Calculated properties

Calculations on the acid ionization of [Ir(H₂O)₆]³⁺ in water to H⁺ and the conjugate base [Ir(OH)(H₂O)₅]²⁺ with ωB97M-V/SMD//B3LYP-D4 with 12 explicit outer waters (remark: this method missed its lab check; the method's mean absolute error on like measurements is 1.6 log units) yield a pKa at 25 °C of 2.9 and a standard Gibbs energy of reaction at 25 °C of 16.6 kJ/mol.
With DD-r²SCAN, we obtain for Pt on Hf's site in HfZrO4 in Pc (net spin 1 μB at charge -3 and 0 μB at charge -4) (remark: it has rearranged away from the named sites; one charge is never the lowest (negative U)) a transition level above valence band (-3/-4) of 4.14 eV and a transition level below conduction band (-3/-4) of 2.19 eV.
With RPBE on rescaled rev-vdW-DF2 geometries, we obtain for one iodine atom incorporated on the iridium sublattice of IrAl at 4.4 Å below the Al/Ir-terminated (110) face (remark: the same calculation in rev-vdW-DF2 missed its lab check on pure metals) a substitution energy (I taken from gaseous HI minus ½ H2, Ir returned to solid Ir) of 7.30 eV.
Calculations on RuO4 adsorbed on a full inhibitor layer of benzotriazole (bound by benzotriazole + OH* → C6H4N3* + H2O; 2.1 per nm²), less one molecule per cell, on OH-terminated amorphous SiO₂ (4.1 OH nm⁻²) (simulation cell cross-section 1.45 nm²) with optB88-vdW//r²SCAN+rVV10 (remark: not checked against measurements; one patch of a glass that a learned potential made; the reference layer relaxed to a lower form; the slab has a lower form) yield a molecular adsorption energy (negative if bound) of -0.57 eV.
Calculations on an As dangling bond (backed by two Ga and one Al) near the interface of Al2O3 on As-terminated GaAs(001) (1.0 Å into the GaAs from interface 2, the lower As-terminated (001) face of GaAs against Al2O3) with HISS (remark: one site in one model; the same calculation in HSE06 failed its lab check on Si and SiC) yield a transition level above valence band of GaAs (+1/-1) of 1.26 eV.
With BEEF-vdW on rescaled rev-vdW-DF2 geometries, we obtain for a substitutional S impurity at a lattice site 2.3 Å beneath the (111) surface of Pd (S shifts off the site during geometry optimization) (remark: the same calculation in rev-vdW-DF2 missed its lab check on pure metals) a substitution energy (S taken from gaseous H2S minus H2, Pd returned to solid Pd) of -0.08 eV and a segregation energy (from the like site 4.5 Å deep, negative if this site is favored) of -0.18 eV.
Calculations on an O atom (neighbours Zn at 2.05 Å (which has 4 O), In at 2.13 Å (5 O), In at 2.13 Å (5 O), In at 2.14 Å (6 O); 2.67 Å from the defect) at an O vacancy (charge 0; the missing O was bonded to 3 In and 1 Zn; nearest metals Zn at 1.9 Å, In at 2.1 Å, In at 2.2 Å, In at 2.7 Å and Zn at 3.3 Å) in amorphous oxide of In and Zn in the atomic ratio 1:1 with r²SCAN with a full core hole (remark: such values missed their lab check; a learned potential made the glass; the structure isn't a minimum in HSE06; it may ionize in a larger cell) yield a shift of the onset of the O K-edge absorption (relative to the same atom without the defect) of -0.68 eV and a shift of the centroid of the O K-edge absorption (relative to the same atom without the defect) of -0.06 eV.
Calculations on Ga-doped antipolar orthorhombic Pbca ZrO₂ with 6.25% Ga on the cation sites and 1.56% charge-compensating O vacancies on the O sites (zero stress, one Zr₃₀Ga₂O₆₃ special quasirandom structure (SQS)) with r²SCAN+rVV10 yield an effective coordination number of Ga of 5.0, a mean bond length of Ga of 1.983 Å, an effective coordination number of Zr of 6.7, a mean bond length of Zr of 2.145 Å, an effective coordination number of O of 3.4 and a mean bond length of O of 2.133 Å.
With ωB97M-V without VV10//ωB97X-D3(BJ), we obtain for gaseous Ru(chd)(CO)2 (name: dicarbonyl(1,3-cyclohexadiene)ruthenium) a dipole moment of 2.50 D.
With DD-r²SCAN, we obtain for As on the O site (As_O) in beta-Ga₂O₃ in #12 (O site with 4 Ga ligands, mean bond length 2.01 Å, net spin moment 0 μB when the charge is +5 and 1 μB when it is +4) (remark: it has rearranged away from the named sites; the same atoms are lower as another defect; one charge is never the lowest (negative U); an unsure charge correction; from an extrapolated curve; such values missed their lab check) a relaxation energy (charge +4, from the geometry of charge +5) of 1.86 eV and a Huang Rhys factor (charge +4, from the geometry of charge +5) of 55.
Calculations on gaseous MoCl3 with PBE0-D3(BJ) yield a dipole moment of 0.00 D, a HOMO energy of -7.32 eV, a calculated HOMO-LUMO gap of 3.84 eV, a zero-point energy of 9.2 kJ/mol and a standard entropy at 298 K of 345 J/(mol K).
With rev-vdW-DF2, we obtain for CF2C(O)CC(CF)O adsorbed on Cu(111) a shortest bond from adsorbate C to surface Cu of 1.98 Å, a shortest bond from adsorbate O to surface Cu of 2.01 Å, a longest O-C bond length within the adsorbate of 1.36 Å, a longest C-C bond length within the adsorbate of 1.49 Å and a longest C-F bond length within the adsorbate of 1.37 Å.
Calculations on an O atom (bonded to 2 In and 1 Ga; to 2 In and 2 Ga without the defect; 3.37 Å from the defect) at interstitial H (charge +1; as a hydroxyl; nearest metals Ga at 2.4 Å, Zn at 2.5 Å, Ga at 3.1 Å, In at 3.2 Å and Zn at 3.7 Å) in a-InGaZnO (In:Ga:Zn = 3:2:1) with r²SCAN (remark: not checked against measurements; a learned potential made the glass; without the cell's charged background, about 0.2 eV higher per unit of positive charge; with the core hole its sign may differ) yield an initial-state O 1s binding-energy shift (relative to its element's mean in the defect-free film) of -0.21 eV and an initial-state O 1s binding-energy shift (relative to the same atom without the defect) of -0.02 eV.
Calculations on the gas-phase dissociative electron attachment e⁻ + TaF4(OSiMe3) → TaF4 + OSiMe3⁻ with ωB97M-V//ωB97X-D3(BJ) (remark: not checked against measurements) yield a thermochemical threshold energy at 0 K of 2.54 eV.
With r²SCAN+rVV10//PBE0-D3(BJ), we obtain for the gas-phase reaction Al(N(CH3)2)2(CH3O) → AlH(N(CH3)2)(CH3O) + CH3NCH2 (remark: not checked against measurements) a reaction enthalpy at 298 K of 168.7 kJ/mol.
With PBE0-D3(BJ)/SMD//B3LYP-D4, we obtain for the GeH(GeH₃)(SiH₃)-GeH₃ + H₂O₂ reaction in water (Ge-Ge bond oxidation, SiGe cluster model) (one-step oxidation pathway at c_etchant = 1 M, model with 3 additional explicit H₂O) (remark: this method missed its lab check; the change with temperature is unreliable; B3LYP-D4 and ωB97M-V disagree, so the saddle may be misplaced; ωB97M-V's barriers for Ge and SiGe are far above those from measured etch rates) a log10 of the Eyring rate per bond in s⁻¹ (80 °C, 1 mol/L of etchant) of -11.9.